Simulation summary

At the Meep, on r²SCAN with the gap of HSE06 level, Y3Ta3OsIr4PtSb6 (Pmm2) shows a wire grid polarizer contrast ratio at 365 nm of 49.4 dB and an optical transmission through the wire-grid polarizer (WGP) at 365 nm of 60 %.